Calculated properties

Q: What does HISS give for hydrogen interstitial defect in a-Ga-Zn-O, Ga/Zn = 5/1 (174-atom sample no. 6, Fermi level at the conduction band minimum, against ½H2) (remark: a learned potential made the glass; not checked against measurements)?
A: The minimum formation energy among the sites for charge +1 is -0.63 eV and the formation energy of the charge -1 defect at its most stable site, with only hydrides counted in the -1 state is -0.15 eV.

Task: estimate the PBE0-D3(BJ)//ωB97X-D3(BJ) result for gaseous RhH(PF3)3 (name: hydridotris(trifluorophosphine)rhodium) (remark: not checked against measurements).
Answer: vertical ionisation energy (VIE) 8.79 eV, adiabatic ionization energy 8.30 eV, electron affinity at the fixed neutral geometry 1.08 eV, electron affinity (adiabatic) 1.98 eV and vertical detachment energy of the anion 3.08 eV

Q: What does r2SCAN+rVV10 give for Ce-doped t-HfO2 (P42/nmc, 9.38% Ce on cation sites) (stress-free, one quasi-random Hf29Ce3O64 cell) (remark: this method missed its lab check; functionals disagree widely)?
A: The mean static k value at fixed strain is 63.7, the lowest principal low-frequency permittivity at constant strain, electronic plus ionic is 19.5, the intermediate principal component of the static permittivity tensor (clamped) is 79.3 and the largest principal static dielectric constant at fixed strain is 92.3.

Task: estimate the ωB97M-V/SMD//B3LYP-D4 result for the oxidative attack of aqueous H2O2, together with HF, on the Si–Ge bond of the SiGe model cluster Si(GeH3)(OH)2-GeH3 (3 further explicit waters, etchant at 1 mol/L, its parts already together, multistep oxidation) (remark: this method missed its lab check; ωB97M-V's barriers for Ge and SiGe are far above those from measured etch rates).
Answer: in vacuo electronic energy contribution to the free energy of activation at 25 °C 44.2 kJ mol⁻¹, implicit-solvent correction to the activation free energy at 25 °C -3.8 kJ mol⁻¹, zero-point correction to the Gibbs free energy barrier at 25 °C -1.4 kJ mol⁻¹, finite-temperature enthalpy correction to the Gibbs free energy barrier (without ZPVE) at 25 °C 0.9 kJ mol⁻¹ and −TΔS‡ at 25 °C 52.2 kJ mol⁻¹

Task: estimate the rev-vdW-DF2 result for cyclo[C(C)CHCHCHCH] adsorbed on Ni-terminated δ-Ni2Si(100) (axes b < a < c) (remark: this method missed its lab check).
Answer: formation energy relative to CH4(g) and H2(g) 6.97 eV

Task: estimate the rev-vdW-DF2//r2SCAN+rVV10 result for the reaction O-Si(nPr)Cl2* + H → O-Si(nPr)Cl* + HCl (ligand's removal by a hydrogen atom; following O-H* + Si(nPr)Cl3 → O-Si(nPr)Cl2* + HCl; the grafted Si is bonded to one O of the surface) on hydroxylated α-cristobalite SiO2(101) with 4.9 single silanols per nm² (1.63 nm² cell) (remark: not checked against measurements).
Answer: forward reaction barrier from the adsorbed state 0.44 eV, apparent barrier referenced to separated reactants 0.40 eV, reverse activation energy from the adsorbed products 0.51 eV and overall reaction barrier, maximum energy rise from any state to a subsequent state, including product desorption 0.44 eV

Task: estimate the r2SCAN+rVV10 result for one Mn atom on free-standing monolayer 1H-WS2 with one S vacancy in the upper face (where it lands from below).
Answer: Bader charge of Mn 0.79 e, μ_Mn (Hirshfeld) 5.43 μ_B, total magnetization 5 μ_B and nearest-neighbor Mn–S distance 2.55 Å

Task: estimate the HSE06 result for interstitial Hf inside the layer in free-standing monolayer 1T-HfS2 (remark: depends on the cell's size; the same atoms are lower as another defect; not checked against measurements).
Answer: E_f (q = 0) vs. hcp Hf 2.14 eV, neutral defect formation energy (Hf-rich) 2.14 eV and neutral defect formation energy (S-rich) 7.45 eV

Task: estimate the ωB97M-V//ωB97X-D3(BJ) result for the gas-phase dissociation Ti(NMe2)(OH)3⁻ → Ti(NMe2)(OH)2⁻ + OH (remark: not checked against measurements; a ground state's spin is unsure).
Answer: D(0 K) 4.91 eV

Q: What does r2SCAN + defect scattering theory give for off-center substitutional Cl at the Mo site in tetragonal molybdenum disilicide [No. 139] (remark: not checked against measurements; only the initial slope, as a whole at.% may add far less)?
A: The Tr(Δρ0)/(3c) (c → 0) is 121 μΩ cm per at.%, the specific residual resistivity along the a axis (dilute limit) is 164 μΩ cm per at.% and the c-axis residual resistivity per atomic percent in the dilute limit is 36.1 μΩ cm per at.%.

Q: What does rev-vdW-DF2 give for the reaction Mo(OH)Cl4* → MoCl4* + OH* on Mo(110)?
A: The length of the breaking Mo-O bond in the transition state is 2.57 Å, the TS imaginary mode frequency with a frozen slab (absolute value) is 245 cm⁻¹, the net Bader charge of the adsorbate at the transition state is -1.95 e and the ZPE correction to Ea,fwd is -0.04 eV.

Q: What does DD-r2SCAN give for interstitial Ta in 4H-SiC [P63mc] (net spin 0 μB at charge +1 and 1 μB at charge 0)?
A: The charge-state transition level (+1/0) referenced to the VBM is 2.50 eV and the charge-state transition level (+1/0) under the CBM is 1.00 eV.

Q: What does r2SCAN + Boltzmann transport with a constant mean free path give for ε-zirconium dihydride [No. 139] (r2SCAN structure) (remark: not checked against measurements)?
A: The orbital MR (B ⊥ I, Bλ = 100 T nm, three-axis average) is 1.6 %, the orbital MR (B ⊥ I, Bλ = 1000 T nm, three-axis average) is 72 %, the longitudinal orbital MR ratio [ρ(B) − ρ(0)]/ρ(0) at Bℓ = 100 T nm, three-axis mean is 0.89 % and the longitudinal orbital MR ratio [ρ(B) − ρ(0)]/ρ(0) at Bℓ = 1000 T nm, three-axis mean is 25 %.

Task: estimate the harmonic transition-state theory on rev-vdW-DF2 result for the reaction IrCp(CO)2* → Ir(cyclo[CCHCHCHCH])(CO)2* + H* on Ir(111) (remark: this method missed its lab check on barriers).
Answer: log10 of the forward rate constant in s⁻¹ at 200 °C 7.1, log10 of the forward rate constant in s⁻¹ at 300 °C 8.2, log10 of the forward rate constant in s⁻¹ at 400 °C 9.0, log10 of the site-normalized backward rate constant in s⁻¹ at unit coverages, 300 °C 3.8 and base-10 logarithm of the reactive sticking coefficient at 300 °C 0.0

Task: estimate the RPBE//rev-vdW-DF2 result for breakdown of CH2CNC already adsorbed on rhodium (111) into CH2C* and CN*.
Answer: forward activation barrier from the adsorbed reactant 0.54 eV

Q: What does r2SCAN+rVV10 give for HfBr4/Si(100)-(2×1)-H (one H bonded to each dimer atom) (coverage 0.85 per nm², intact)?
A: The adsorbate charge state from Bader charge analysis (net charge, electron gain negative) is -0.02 e and the shift in the local vacuum level above the surface upon adsorption is 0.36 eV.

Task: estimate the r2SCAN + T-matrix and Boltzmann transport result for Hf_Si in β-silicon nitride [No. 176] (neutral, 1e20 defects/cm³, 300 K, relaxation-time approximation) (remark: this method missed its lab check; this method makes the pure crystal's conductivity far too high).
Answer: phonon frequency at 50% cumulative lattice thermal conductivity 5.7 THz and MFP at the 50% point of the phonon thermal conductivity accumulation function 37 nm

Q: What does PBEsol give for a single Mo adatom on Ru(0001) with Sn in a quarter of its top layer (remark: the added element's arrangement is assumed)?
A: The closest Ru separation at the diffusion saddle point (lowest-barrier hop) is 2.14 Å, the vertical distance above the clean surface's outermost atom at the saddle of the minimum-barrier hop is 1.26 Å, the Bader charge at the saddle point of the lowest-barrier hop is 0.37 e and the adatom local spin magnetic moment, magnitude, by Hirshfeld analysis at the saddle of the minimum-barrier hop is 0.00 μ_B.

Task: estimate the B2GP-PLYP-D3(BJ)//ωB97X-D3(BJ) result for the gas-phase ion-pair formation e⁻ + WH2F → WH2⁺ (rearranged) + F⁻ + e⁻ (remark: not checked against measurements).
Answer: Eth (thermochemical, 0 K) 10.77 eV

Task: estimate the r2SCAN+rVV10 result for AlMe2Cl adsorbed on bare zinc-blende ZnS(110) (coverage 0.82 per nm², intact).
Answer: shortest Cl-Zn bond length between adsorbate and surface 2.41 Å, shortest Al-S bond length between adsorbate and surface 2.41 Å, largest adsorption-induced change in Al-Cl bond length 0.133 Å and largest adsorption-induced change in Al-C bond length 0.031 Å

Task: estimate the HSE06 ΔSCF on r2SCAN geometries result for an In atom (neighbours O at 1.97, 2.01, 2.07 and 2.20 Å; nearest metal Ga at 2.75 Å; 3.32 Å from the defect) at an O vacancy (charge +2; the missing O was bonded to 2 In and 1 Zn; nearest metals Zn at 2.8 Å, In at 2.9 Å, Zn at 3.2 Å, In at 3.3 Å and Ga at 3.6 Å) in reduced-density amorphous InGaZnO4 (ρ = 5.53 g cm⁻³) (remark: not checked against measurements; a learned potential made the glass; without the cell's charged background, about 0.2 eV higher per unit of positive charge).
Answer: In 3d binding energy relative to the average for indium in the defect-free film 0.25 eV

Q: What does B2GP-PLYP-D3(BJ)//ωB97X-D3(BJ) give for the ReBr3 + Br channel of gas-phase ReBr4 dissociation (remark: not checked against measurements)?
A: The bond cleavage energy at 0 K is 2.91 eV.

Task: estimate the LAK on r2SCAN geometries result for a Ga atom (bonded to 4 O; 3.20 Å from the defect) at an O vacancy (charge +2; the missing O was bonded to 1 In and 2 Ga; nearest metals Ga at 2.1 Å, In at 2.4 Å, Ga at 2.5 Å, Ga at 3.2 Å and Ga at 3.4 Å) in amorphous In-Ga-Zn oxide (In:Ga:Zn = 1:2:1) (remark: such values missed their lab check; a learned potential made the glass).
Answer: C_Q(⁷¹Ga) 18.0 MHz

Q: What does HSE06 (partly with r2SCAN force constants) + T-matrix and Boltzmann transport give for Sb_As in ZB indium(III) arsenide (neutral) (remark: the same calculation in r2SCAN missed its lab check)?
A: The κL at 300 K with 1 × 10¹⁷ defects/cm³ is 27.3 W m-1 K-1, the phononic thermal conductivity at 300 K with 1 × 10¹⁸ defects per cubic centimeter is 27.2 W m-1 K-1, the kL (300 K, defect conc. 1e19 cm⁻³) is 26.5 W m-1 K-1, the kph (300 K, defect conc. 1e20 cm⁻³) is 22.4 W m-1 K-1 and the κL at 300 K with 1 × 10²¹ defects/cm³ is 13.7 W m-1 K-1.

Task: estimate the r²SCAN result for an In atom (neighbours O at 2.05, 2.11, 2.16 and 2.28 Å; H at 1.88 Å; nearest metal In at 3.10 Å; 1.88 Å from the defect) at an O vacancy holding one H (charge +1; as H on metal; the missing O was bonded to 4 In; nearest metals In at 2.2 Å, In at 2.2 Å, In at 2.4 Å, In at 2.6 Å and In at 3.6 Å) in amorphous In2O3 (remark: not checked against measurements; a learned potential made the glass; includes a lasting rearrangement of the glass; without the cell's charged background, about 0.2 eV higher per unit of positive charge; with the core hole its sign may differ).
Answer: initial-state In 1s core-level binding energy shift relative to the In average in the defect-free film 0.21 eV and In 1s binding energy shift without final-state effects, relative to the same atom in the absence of the defect 0.26 eV

Task: estimate the r2SCAN+rVV10 result for Si(OEt)4 adsorbed on hydroxylated monoclinic HfO2(-111), with 2.3 terminal OH, 2.3 bridging OH and 2.3 H2O per nm² (coverage 0.76 per nm², intact).
Answer: shortest O-Hf bond length between adsorbate and surface 2.56 Å, length of the shortest O-H···O H-bond, measured from the surface H atom to the acceptor 1.63 Å, largest adsorption-induced change in C-O bond length 0.057 Å, largest adsorption-induced change in Si-O bond length 0.036 Å and largest adsorption-induced change in C-H bond length -0.010 Å

Q: What does PBE0-D3(BJ)/SMD//B3LYP-D4 give for the cleavage of the Si–N bond of the silicon nitride cluster model Si(NHSiH3)2(OH)-NHSiH3 by NH3 in aqueous solution (3 further explicit waters, etchant at 1 mol/L, associative path) (remark: this method missed its lab check; in ωB97M-V/SMD it lies below a neighboring minimum, so is no barrier from that side)?
A: The ΔG of TS2 vs. separated reactants (Si–N cleavage, 25 °C) is 81.7 kJ mol⁻¹.

Q: What does PBEsol give for the (Sc_Al + V_Al) complex in 2H-aluminum nitride (in the lowest form on its migration path) (remark: a rival form or path lies close; not checked against measurements)?
A: The min eig(Pij), elastic dipole tensor, q = -3, EF − E_VBM = 0 (positive for expansion) is -16.2 eV, the elastic dipole P_mid (intermediate eigenvalue, positive for outward expansion of the crystal), charge -3, EF = VBM is 30.5 eV and the highest elastic dipole principal value for the defect with charge -3, Fermi level at the top of the valence band (expansion positive) is 33.0 eV.

Task: estimate the r²SCAN result for an In atom (bonded to 4 O; to 5 O without the defect; 2.49 Å from the defect) at an O vacancy holding two H (charge +2; as one H on metal and a hydroxyl; the missing O was bonded to 3 In and 1 Ga; nearest metals Ga at 1.8 Å, In at 2.3 Å, In at 2.5 Å, In at 2.5 Å and Ga at 3.6 Å) in amorphous phase of In-Ga-Zn-O with 2:1:2 cation stoichiometry (remark: not checked against measurements; a learned potential made the glass; without the cell's charged background, about 0.2 eV higher per unit of positive charge; with the core hole its sign may differ).
Answer: initial-state In 1s core-level binding energy shift relative to the In average in the defect-free film 0.46 eV and In 1s binding energy shift without final-state effects, relative to the same atom in the absence of the defect 0.38 eV

Task: estimate the scalar-relativistic LDA result for a free pair of neutral carbon and copper atoms (lowest electronic state found, relative to the separate atoms) (remark: not checked against measurements).
Answer: E_int at R = 0.4 Å 699.5 eV, E_int at R = 0.45 Å 503.8 eV, E_int at R = 0.5 Å 359.6 eV, E_int at R = 0.6 Å 185.4 eV, E_int at R = 0.7 Å 100.1 eV and E_int at R = 0.8 Å 56.41 eV

Task: estimate the transition-state theory with Eckart tunneling on PBE0-D3(BJ)//ωB97X-D3(BJ) result for the gas-phase abstraction SiH2Cl2 + CF3 → SiHCl2 + CHF3.
Answer: common logarithm of the high-pressure limiting rate coefficient in cm³ molecule⁻¹ s⁻¹ at 100 °C -14.2, common logarithm of the high-pressure limiting rate coefficient in cm³ molecule⁻¹ s⁻¹ at 200 °C -13.9, common logarithm of the high-pressure limiting rate coefficient in cm³ molecule⁻¹ s⁻¹ at 300 °C -13.8 and common logarithm of the high-pressure limiting rate coefficient in cm³ molecule⁻¹ s⁻¹ at 400 °C -13.6

Q: What does transition-state theory on HSE06-D3(BJ)//r2SCAN+rVV10 give for MoCl5 adsorbed on a full inhibitor layer of butanethiol (bound by BuSH + OH* → C4H9S* + H2O; 5.7 per nm²), less one molecule per cell, on native cobalt oxide, modelled as wurtzite CoO(0001) with 5.7 bridging OH/nm² (1.40 nm² cell, gas at 10 Pa) (remark: not checked against measurements; it binds more strongly between the inhibitors; its electronic state is in doubt; rates may be too high at low temperature; the adsorbed precursor has a lower state, perhaps behind a barrier; the adsorbed precursor is ionized, so this holds only at about one per cell; with estimated vibrations)?
A: The log10 of the equilibrium site occupancy (fraction of sites) by the intact molecule at 400 °C, neglecting reactions is -9.9.